formula	space group	case	functional	result
tetragonal WCoPt2	I4/mmm	(100) face, 3.8 Å film	r²SCAN	average nearest-neighbor distance ⟨dNN⟩ 2.572 angstrom; distance between the top and bottom atomic planes of the slab 2.398 angstrom; shortest interatomic distance d_min 2.550 angstrom
rhombohedral dibismuth triselenide	R-3c	(0001) face, 6.5 Å film	HSE06	average nearest-neighbor distance ⟨dNN⟩ 2.751 angstrom; distance between the top and bottom atomic planes of the slab 4.925 angstrom; shortest interatomic distance d_min 2.697 angstrom
orthorhombic tellurium(IV) oxide	Fdd2	(010) face, 7.9 Å film	HSE06	average nearest-neighbor distance ⟨dNN⟩ 1.851 angstrom; distance between the top and bottom atomic planes of the slab 5.683 angstrom; shortest interatomic distance d_min 1.790 angstrom
tetragonal Sc2ZrCo3	P4/mmm	(110) face, 8.8 Å film	r²SCAN	average nearest-neighbor distance ⟨dNN⟩ 2.638 angstrom; distance between the top and bottom atomic planes of the slab 6.749 angstrom; shortest interatomic distance d_min 2.576 angstrom
tetragonal PtNi4	I4/m	(110) face, 4.0 Å film	r²SCAN	average nearest-neighbor distance ⟨dNN⟩ 2.374 angstrom; distance between the top and bottom atomic planes of the slab 2.922 angstrom; shortest interatomic distance d_min 2.345 angstrom
monoclinic Cu2HfSSe2	C2/m	(001) face, 6.6 Å film	HSE06	average nearest-neighbor distance ⟨dNN⟩ 2.411 angstrom; distance between the top and bottom atomic planes of the slab 5.418 angstrom; shortest interatomic distance d_min 2.369 angstrom
monoclinic RbAgInCl6	C2	(100) face, 3.5 Å film	r²SCAN	average nearest-neighbor distance ⟨dNN⟩ 2.464 angstrom; distance between the top and bottom atomic planes of the slab 2.682 angstrom; shortest interatomic distance d_min 2.360 angstrom
Rh4CoNi4	I4/mmm	(100) surface, 7.6 Å film	PBEsol	average nearest-neighbor distance ⟨dNN⟩ 2.446 angstrom; distance between the top and bottom atomic planes of the slab 6.400 angstrom; shortest interatomic distance d_min 2.375 angstrom
monoclinic MoPAs	C2/m	(110) face, 5.9 Å film	r²SCAN	average nearest-neighbor distance ⟨dNN⟩ 2.408 angstrom; distance between the top and bottom atomic planes of the slab 5.190 angstrom; shortest interatomic distance d_min 2.290 angstrom
monoclinic BiAs3S6	P2_1/m	two-dimensional crystal, 2 layers	r2SCAN+D3(BJ)	average nearest-neighbor distance ⟨dNN⟩ 2.388 angstrom; thickness between the outermost atoms 18.93 angstrom; mean interlayer distance 9.372 angstrom
orthorhombic Ga3PAs2	Cmc2_1	(010) face, 10.2 Å film	HSE06	average nearest-neighbor distance ⟨dNN⟩ 2.385 angstrom; distance between the top and bottom atomic planes of the slab 8.486 angstrom; shortest interatomic distance d_min 2.354 angstrom
ZrRhGe	Pnma	(010) surface, 6.0 Å film	r²SCAN	average nearest-neighbor distance ⟨dNN⟩ 2.600 angstrom; distance between the top and bottom atomic planes of the slab 4.529 angstrom; shortest interatomic distance d_min 2.502 angstrom
Ag2PbBr4	C2/m	(110) surface, 12.7 Å film	r²SCAN	average nearest-neighbor distance ⟨dNN⟩ 2.663 angstrom; distance between the top and bottom atomic planes of the slab 11.50 angstrom; shortest interatomic distance d_min 2.547 angstrom
tetragonal V2FeNiSn2	I-42d	(110) face, 4.1 Å film	PBEsol	average nearest-neighbor distance ⟨dNN⟩ 2.278 angstrom; distance between the top and bottom atomic planes of the slab 2.894 angstrom; shortest interatomic distance d_min 1.966 angstrom
Ba2InPbP	-	(010)-cut slab, about 10 Å thick (on the ordered crystal's own axes), with Ga for the outermost In	PBEsol	average nearest-neighbor distance ⟨dNN⟩ 2.770 angstrom; thickness between the outermost atoms 7.654 angstrom; minimum distance d_min from a substitution site to any atom in the rest of the slab 2.283 angstrom
orthorhombic AgAl3	Pmmn	(001) face, 11.1 Å film	r²SCAN	average nearest-neighbor distance ⟨dNN⟩ 2.707 angstrom; distance between the top and bottom atomic planes of the slab 9.408 angstrom; shortest interatomic distance d_min 2.679 angstrom
ThFe2Ge2	I4/mmm	(101) surface, 3.8 Å film	r²SCAN	average nearest-neighbor distance ⟨dNN⟩ 2.491 angstrom; distance between the top and bottom atomic planes of the slab 3.037 angstrom; shortest interatomic distance d_min 2.400 angstrom
Y3NiGa3Si2	P-62m	(10-10) surface, 17.6 Å film	r²SCAN	average nearest-neighbor distance ⟨dNN⟩ 2.654 angstrom; distance between the top and bottom atomic planes of the slab 16.42 angstrom; shortest interatomic distance d_min 2.539 angstrom
monoclinic Au3Ag8	C2/m	(100) face, 4.4 Å film	r²SCAN	average nearest-neighbor distance ⟨dNN⟩ 2.803 angstrom; distance between the top and bottom atomic planes of the slab 3.500 angstrom; shortest interatomic distance d_min 2.761 angstrom
tetragonal BaPdP	I4_1md	(100) face, 6.6 Å film	r²SCAN	average nearest-neighbor distance ⟨dNN⟩ 2.647 angstrom; distance between the top and bottom atomic planes of the slab 5.077 angstrom; shortest interatomic distance d_min 2.360 angstrom
orthorhombic In2Te	Cmcm	(010) face, 12.9 Å film	r²SCAN	average nearest-neighbor distance ⟨dNN⟩ 3.017 angstrom; distance between the top and bottom atomic planes of the slab 11.34 angstrom; shortest interatomic distance d_min 2.939 angstrom
rhombohedral NiAgF2	R-3m	(11-20) face, 4.4 Å film	r²SCAN	average nearest-neighbor distance ⟨dNN⟩ 2.107 angstrom; distance between the top and bottom atomic planes of the slab 2.941 angstrom; shortest interatomic distance d_min 1.875 angstrom
tetragonal SrMgLaIn	P4mm	(110) face, 8.4 Å film	r²SCAN	average nearest-neighbor distance ⟨dNN⟩ 3.350 angstrom; distance between the top and bottom atomic planes of the slab 6.030 angstrom; shortest interatomic distance d_min 3.257 angstrom
monoclinic NbSnS4	C2/m	two-dimensional crystal, 2 layers	r2SCAN+D3(BJ)	average nearest-neighbor distance ⟨dNN⟩ 2.473 angstrom; thickness between the outermost atoms 8.697 angstrom; mean interlayer distance 5.782 angstrom
NbNi3	-	(0001)-cut slab, about 13 Å thick, with V for the outermost Nb	PBEsol	average nearest-neighbor distance ⟨dNN⟩ 2.475 angstrom; thickness between the outermost atoms 10.46 angstrom; minimum distance d_min from a substitution site to any atom in the rest of the slab 2.459 angstrom
orthorhombic Y7Pd2S2	Imm2	(010) face, 14.9 Å film	r²SCAN	average nearest-neighbor distance ⟨dNN⟩ 2.814 angstrom; distance between the top and bottom atomic planes of the slab 13.59 angstrom; shortest interatomic distance d_min 2.729 angstrom
orthorhombic Zr3S	Cmcm	(010) face, 5.0 Å film	r²SCAN	average nearest-neighbor distance ⟨dNN⟩ 2.667 angstrom; distance between the top and bottom atomic planes of the slab 3.527 angstrom; shortest interatomic distance d_min 2.602 angstrom
trigonal RbMgRhCl6	P312	(11-20) face, 9.4 Å film	HSE06	average nearest-neighbor distance ⟨dNN⟩ 2.410 angstrom; distance between the top and bottom atomic planes of the slab 9.140 angstrom; shortest interatomic distance d_min 2.227 angstrom
orthorhombic Pd4Cu5	Immm	(001) face, 10.6 Å film	r²SCAN	average nearest-neighbor distance ⟨dNN⟩ 2.546 angstrom; distance between the top and bottom atomic planes of the slab 8.758 angstrom; shortest interatomic distance d_min 2.473 angstrom
tetragonal ordered Hg0.4Zn0.6Te	I-4m2	(100) face, 4.4 Å film	PBEsol	average nearest-neighbor distance ⟨dNN⟩ 2.614 angstrom; distance between the top and bottom atomic planes of the slab 2.860 angstrom; shortest interatomic distance d_min 2.557 angstrom
orthorhombic ordered PbS0.8Te0.2	Immm	(001) face, 10.6 Å film	r²SCAN	average nearest-neighbor distance ⟨dNN⟩ 2.857 angstrom; distance between the top and bottom atomic planes of the slab 8.660 angstrom; shortest interatomic distance d_min 2.799 angstrom
rhombohedral SnHgS2	R-3m	(11-20) face, 5.4 Å film	r²SCAN	average nearest-neighbor distance ⟨dNN⟩ 2.651 angstrom; distance between the top and bottom atomic planes of the slab 4.010 angstrom; shortest interatomic distance d_min 2.342 angstrom